amorphous SiO2 with 4.1 OH per nm², band of the rock of CH2 bonded to C and N (mixed with the rock of CH3 bonded to C; 2 modes per cell) at the reacting site after the step O-H* + SiMe3(NEt2) → O-SiMe2(NEt2)* + CH4, 1.5 nm² cell by r2SCAN+rVV10 (remark: one small patch, and a learned potential made the glass; the product may have lower forms) → relative contribution of the named vibration to the band 44 %
β-Si3N4(0001) with 6.0 NH2 and 6.0 NH per nm², band of the rock of NH2 bonded to Si (the lower in wavenumber of 2 such; 2 modes per cell) at the reacting site after the step Ru(dmbd)(CO)3 → Ru(dmbd)(CO)2* + CO (dmbd = 2,3-dimethylbutadiene), 1.5 nm² cell by r2SCAN+rVV10 (remark: the product may have lower forms) → relative contribution of the named vibration to the band 75 %
H/Si(001)-(2×1) (fully covered apart from the reacting sites), band of the antisymmetric deformation of GeH3 bonded to Ge (mixed with the antisymmetric deformation of GeH3 bonded to Si; 2 modes per cell) at the reacting site after the step Ge2H6(g) → GeH3* + GeH3* (at the two atoms of one dimer (bare Si and bare Ge)), cell area 2.4 nm² by r2SCAN+rVV10 (remark: the product may have lower forms) → relative contribution of the named vibration to the band 56 %
bare Ru(0001), band of the skeletal bend at C bonded to O and W (mixed with the skeletal bend at W bonded to five C and four Ru; the higher in wavenumber of 2 such; 5 modes per cell) at the reacting site before the step W(CO)5* → W(CO)4* + CO* (earlier: W(CO)6 dissociates at its bond to CO), 1.0 nm² cell by r2SCAN+rVV10 → relative contribution of the named vibration to the band 46 %
amorphous InGaZnO4 with 6.9 OH per nm², band of the rock of SiH3 bonded to O (2 modes per cell) at the reacting site before the step O-H* + O-SiH3* → (O)2SiH2* + H2 (earlier: SiH3(NiPr2) binds at O-H and loses NiPr2 as HNiPr2), 1.2 nm² cell by r2SCAN+rVV10 (remark: one small patch, and a learned potential made the glass) → relative contribution of the named vibration to the band 74 %
hydroxylated monoclinic HfO2(-111), with 2.3 terminal OH and 2.3 bridging OH per nm², band of the torsion of OH bonded to Hf (mixed with the motion of the slab's own bonds; one mode per cell) at the reacting site before the step O-H* + TiCl4 → O-TiCl3* + HCl, 1.3 nm² cell by r2SCAN+rVV10 (remark: less sure, as it couples to atoms that were held) → relative contribution of the named vibration to the band 63 %